{"compound": "cubic SrF2(111) on a cubic InP(111)B substrate, fit 2", "method": "r²SCAN+rVV10 with HSE06 band edges", "valence-band offset (film minus the substrate) [eV]": -5.24, "conduction-band offset (film minus the substrate) [eV]": 2.44, "observed": "the interface of SrF2 with InP: valence band offset 6.4 eV (in size, (001) face, photoemission), conduction band offset 3.46 eV (in size, (001) face, photoemission)"}
{"compound": "V3N2", "space_group": "R-3c", "method": "r²SCAN+rVV10", "ρ_calc [g/cc]": 6.22, "decomposition energy (negative if stable) [meV per atom]": 50, "cohesive energy (E_coh) [eV atom⁻¹]": 6.09, "DOS(E_F) [per eV per atom]": 0.69}
{"compound": "Cr(110) deposited on zircon-structured ZrSiO4(101)", "method": "r²SCAN+rVV10 with HSE06 band edges", "electron barrier height [eV]": 2.23}
{"compound": "Ti2N2S", "space_group": "P-3m1, No. 164", "system": "nonmagnetic calculation", "method": "vdW-DF-cx", "V/N [Å^3/atom]": 12}
{"compound": "interface of BaTiO3 with KTaO3, coherently strained to (001)-oriented Y0.5Bi0.5ScO3", "method": "a dielectric-dependent hybrid+SOC", "remark": "this method failed a lab check: barrier for electrons", "conduction-band offset (second layer minus the first layer) [eV]": 0.157}
{"compound": "cubic NaCl(100) on tetragonal AgAlSe2(101)", "method": "r²SCAN+rVV10", "W_sep [J/m2]": 0.272, "shortest film–substrate distance [Å]": 2.29, "interface dipole Δ [eV]": -0.973}
{"compound": "P63mc CdS(10-10) on P-421m BaS3(101), fit 2", "method": "r²SCAN+rVV10", "W_sep [J/m2]": 0.600, "shortest film–substrate distance [Å]": 2.64, "interface dipole Δ [eV]": 1.25}
{"compound": "cubic AlSb(110) covered by cubic Ag(111)", "method": "r²SCAN+rVV10 with HSE06 band edges", "remark": "this method failed a lab check: a barrier's change between two metals on one substrate", "electron barrier height [eV]": 1.03, "hole barrier height [eV]": 0.527}
{"compound": "cubic NaBr(100) on a tetragonal Ba2CaWO6(001) substrate", "method": "r²SCAN+rVV10 with HSE06 band edges", "valence-band offset (film minus the substrate) [eV]": -0.380, "conduction-band offset (film minus the substrate) [eV]": 0.712}
{"compound": "SnTi6N3", "space_group": "Cmcm, No. 63", "system": "partner: MgO(001)", "method": "r²SCAN+rVV10", "interfacial adhesion work with MgO(001) computed using r2SCAN+rVV10 [J/m2]": 2.28, "W_ad/W_coh with MgO(001) (r²SCAN+rVV10)": 0.66}
{"compound": "trigonal CaSb2O6(10-12) on an orthorhombic ZnGeN2(010) substrate", "method": "r²SCAN+rVV10 with HSE06 band edges", "valence-band offset (film minus the substrate) [eV]": -2.80, "conduction-band offset (film minus the substrate) [eV]": -1.26}
{"compound": "interface of InGaAs (In fraction 0.6875) with In0.3125Al0.6875As0.875Sb0.125, coherently strained to (001)-oriented In0.625Al0.375As", "method": "HSE06+SOC", "conduction-band offset (second layer minus the first layer) [eV]": 0.864, "valence-band offset (first layer minus the second layer) [eV]": 0.134, "computed band gap of the first layer [eV]": 0.464, "computed band gap of the second layer [eV]": 1.46}
{"compound": "TiAlGaZnN4", "space_group": "Pc, No. 7", "method": "r2SCAN", "ρ_calc [g/cc]": 4.83, "decomposition energy (negative if stable) [meV per atom]": 26, "cohesive energy (E_coh) [eV atom⁻¹]": 5.04}
{"compound": "Fm-3m YH2(110) on P63mc GaN(11-20), fit 3", "method": "r²SCAN+rVV10", "shortest film–substrate distance [Å]": 1.71, "interface dipole Δ [eV]": -2.43}
{"compound": "cubic LiI(100) on tetragonal SrS2(001)", "method": "r²SCAN+rVV10", "W_sep [J/m2]": 0.371, "shortest film–substrate distance [Å]": 2.61, "interface dipole Δ [eV]": 0.132}
{"compound": "amorphous SiTiO4 on top of 4H-SiC", "method": "dielectric-dependent PBE0", "remark": "a learned potential made the glass", "computed energy gap of the insulator [eV]": 6.58}
{"compound": "Ag(111) deposited on Ta-terminated ε-Fe2N-structured Ta2N(10−11)", "method": "r²SCAN+rVV10", "W_sep [J/m2]": 3.01, "W_ad (capped at 2γ_metal) [J/m2]": 2.48, "wetting angle [deg]": 0, "interfacial separation [Å]": 1.84}
{"compound": "amorphous SiO2/HfO2 stack with an oxide layer whose cations are 50% barium and 50% scandium", "method": "r2SCAN", "remark": "a learned potential made the glass", "Vth change [V]": -0.880, "thickness gain [Å]": 2.60, "per-cation energy referenced to the corresponding crystalline oxide [eV]": -0.772}
{"compound": "hexagonal Ti5Si3(10-10) on hexagonal AlN(10-10)", "method": "r²SCAN+rVV10", "remark": "this method failed a lab check: work of separation", "W_sep [J/m2]": 2.80}
{"compound": "ReErB4", "space_group": "Pbam, No. 55", "method": "r2SCAN", "remark": "4f moments left out", "net spin moment [Bohr magnetons per atom]": 0.0}
{"compound": "cubic PdAs2(100) on cubic BaSnO3(110), fit 3", "method": "r²SCAN+rVV10", "remark": "this method failed a lab check: work of separation", "W_sep [J/m2]": 1.11}
{"compound": "cubic K(110) on cubic LaMg2(110)", "method": "r²SCAN+rVV10", "W_sep [J/m2]": 0.714, "shortest film–substrate distance [Å]": 3.62, "contact potential difference Φ(film) − Φ(substrate) [eV]": -1.26}
{"compound": "NiCo(111) surface", "space_group": "Pmma, No. 51", "method": "r2SCAN", "E_vac − E_F [eV]": 4.8}
{"compound": "Fm-3m LiF(100) on Fm-3m LiI(100)", "method": "r²SCAN+rVV10 with HSE06 band edges", "valence-band offset (film minus the substrate) [eV]": -4.61, "conduction-band offset (film minus the substrate) [eV]": 2.28}
{"compound": "cubic Fe(110) on cubic NaCl(100), fit 2", "method": "r²SCAN+rVV10", "remark": "this method failed a lab check: work of separation", "W_sep [J/m2]": 0.477}
{"compound": "cubic ZnS(100) on a cubic MgIn2S4(100) substrate", "method": "r²SCAN+rVV10 with HSE06 band edges", "valence-band offset (film minus the substrate) [eV]": 0.0960, "conduction-band offset (film minus the substrate) [eV]": 0.773}
{"compound": "P-6m2 WN(0001) on F-43m AlSb(110)", "method": "r²SCAN+rVV10", "shortest film–substrate distance [Å]": 2.59, "interface dipole Δ [eV]": 1.14}
{"compound": "I4/mcm Ta2B(001) on F-43m BeTe(100)", "method": "r²SCAN+rVV10 with HSE06 band edges", "remark": "this method failed a lab check: a barrier's change between two metals on one substrate", "electron barrier height [eV]": 1.79, "hole barrier height [eV]": 0.598}
{"compound": "cubic KI(110) on a cubic ZnAl2S4(110) substrate, fit 2", "method": "r²SCAN+rVV10 with HSE06 band edges", "valence-band offset (film minus the substrate) [eV]": 0.590, "conduction-band offset (film minus the substrate) [eV]": 1.89}
{"compound": "infinite-layer CuSrO2", "method": "r2SCAN", "ρ_calc [g/cc]": 5.78, "decomposition energy (negative if stable) [meV per atom]": 9, "cohesive energy (E_coh) [eV atom⁻¹]": 4.77, "observed": "CuSrO2 (Cmcm): density 5.32 g/cm³ (single crystal, X-ray density)"}
{"compound": "VGa2LiN4", "space_group": "Pmn2_1, No. 31", "method": "PBEsol", "ρ_calc [g/cc]": 4.71, "decomposition energy (negative if stable) [meV per atom]": 88}
{"compound": "tetragonal BaAl2Te4(100) on a rhombohedral TeO3(11-20) substrate", "method": "r²SCAN+rVV10 with HSE06 band edges", "valence-band offset (film minus the substrate) [eV]": 2.92, "conduction-band offset (film minus the substrate) [eV]": 1.78}